First-principles data

Within DFT (LDA), AlIn₂PAs₂ (Cm, No. 8) is found to have a shortest distance from Al to its first shell of neighbours of 2.344 Å and a longest distance from Al to its first shell of neighbours of 2.457 Å. AlB₇N₆P₂ (Cm, No. 8) was studied in PBE+D3(BJ), where its shortest distance from Al to its first shell of neighbours equals 1.705 Å and its longest distance from Al to its first shell of neighbours equals 1.747 Å. NbAlAs₂Cl₂ (P2/m, No. 10) was studied in r²SCAN+D3(BJ), where its shortest distance from Al to its first shell of neighbours equals 2.543 Å and its longest distance from Al to its first shell of neighbours equals 2.625 Å. Within DFT (PBE), ordered Ga₀.₅AlIn₀.₅O₃ (Cm, No. 8) is found to have a shortest distance from Al to its first shell of neighbours of 1.789 Å and a longest distance from Al to its first shell of neighbours of 2.071 Å. Within DFT (PBE), Cd3AlGaSnO8 (Cm) is found to have a shortest distance from Al to its first shell of neighbours of 1.887 Å and a longest distance from Al to its first shell of neighbours of 1.950 Å. theta-Al₂O₃ was studied in DFT (PBEsol), where its shortest distance from Al to its first shell of neighbours equals 1.762 Å and its longest distance from Al to its first shell of neighbours equals 2.000 Å. Within DFT (PBEsol), Al₂BiLaO₆ (R32, No. 155) (+2.25% shear strain between [1-100] and [0001]) is found to have a shortest distance from Al to its first shell of neighbours of 1.889 Å and a longest distance from Al to its first shell of neighbours of 1.927 Å. Within DFT (PBEsol), AsAl₂BN₄ (Cm, No. 8) is found to have a shortest distance from Al to its first shell of neighbours of 1.851 Å and a longest distance from Al to its first shell of neighbours of 1.929 Å. monoclinic NbAlO₄ (C2/m, No. 12) was studied in DFT (PBEsol), where its shortest distance from Al to its first shell of neighbours equals 1.852 Å and its longest distance from Al to its first shell of neighbours equals 1.978 Å. Within DFT (PBEsol), InAlNSb (Cm) (+2% biaxial strain in the (010) plane) (remark: doubtful: the k-mesh, or the interpolation on it, may be too coarse) is found to have a shortest distance from Al to its first shell of neighbours of 1.846 Å and a strain normal to the (010) plane of -1.378 %. eta2-CuAl (C2/m, No. 12) was studied in DFT (r2SCAN), where its shortest distance from Al to its first shell of neighbours equals 2.380 Å and its longest distance from Al to its first shell of neighbours equals 3.052 Å. Within DFT (PBE), Al₃InSc₂N₆ (Amm2, No. 38) (-2% biaxial strain in the (001) plane) (remark: doubtful) is found to have a shortest distance from Al to its first shell of neighbours of 2.001 Å, a longest distance from Al to its first shell of neighbours of 2.403 Å and a strain normal to the (001) plane of 1.997 %. Within DFT (PBE), AlIn₅N₃As₃ (Cm, No. 8) is found to have a shortest distance from Al to its first shell of neighbours of 1.898 Å and a longest distance from Al to its first shell of neighbours of 1.932 Å. AlScGa₄N₆ (Cm, No. 8) was studied in DFT (r2SCAN), where its shortest distance from Al to its first shell of neighbours equals 1.872 Å and its longest distance from Al to its first shell of neighbours equals 1.935 Å. AlB₇N₈ (Cm, No. 8) was studied in DFT (PBE), where its shortest distance from Al to its first shell of neighbours equals 1.771 Å and its longest distance from Al to its first shell of neighbours equals 1.814 Å. Within DFT (PBEsol), Al₂Ga₃InN₆ (Cm, No. 8) is found to have a shortest distance from Al to its first shell of neighbours of 1.897 Å and a longest distance from Al to its first shell of neighbours of 1.942 Å.